Calculated properties

## 9R-barium ruthenate, [11-20] axis strained uniaxially by -2.4%
r²SCAN+SOC results
calculated energy gap: 0.00 eV

## Heusler TiCo2Ga, (001) plane strained biaxially by +4.5%
DFT-r2SCAN results
calculated energy gap: 0.00 eV

## LiAgCdSiSe3Te in P1
optB88-vdW results
calculated energy gap: 0.83 eV

## LaNiCuGa in R3m
WC results
calculated energy gap: 0.00 eV

## PbBrI in R-3m
HISS results
calculated energy gap: 3.02 eV

## AgIn2Au in I4mm
DFT-HSE06 results
calculated energy gap: 0.00 eV

## NaAlS2 in R-3m
r²SCAN+D3(BJ) results
calculated energy gap: 3.15 eV

## Sr3STe2 in I4/mmm
DD-r²SCANH results
calculated energy gap: 3.10 eV

## CaGa2P2O7 in R32
RS-DDH results
calculated energy gap: 6.36 eV

## Sn2TiS3Se3 in P3m1
B1WC results
calculated energy gap: 1.04 eV

## EuY2O4I in P4/mmm
DFT-r2SCAN results
calculated energy gap: 0.69 eV

## A-type lanthana, [1-100] axis strained uniaxially by +0.75%
r²SCAN0 results
calculated energy gap: 6.31 eV
experimental value: unstrained La2O3 (P-3m1): band gap = 6.0 eV (indirect, approximate)

## PtPd5 in P-6m2, at the lattice parameters of PtAg5
HISS results
calculated energy gap: 0.00 eV

## NaSrIrH6 in F-43m
DFT-HSE06 results
calculated energy gap: 4.76 eV

## yttrium oxytelluride in I4/mmm
B3PW91 results
calculated energy gap: 2.16 eV

## Al4GaP4As in Imm2
vdW-DF-cx results
calculated energy gap: 1.45 eV